Calculated properties

Task: estimate the r2SCAN+D3(BJ) result for K2CdSnS4 (C2).
Answer: me* 0.37 m₀

Q: What does r2SCAN give for Sc3Cu3Se4S2 (Cm) (remark: doubtful)?
A: The me* is 0.76 m₀.

Q: What does PBEsol give for InAl2GaAs2Sb2 (Cm)?
A: The me* is 0.07 m₀.

Task: estimate the r2SCAN+D3(BJ) result for S2Se4Sn2Zr (No. 8).
Answer: me* 0.84 m₀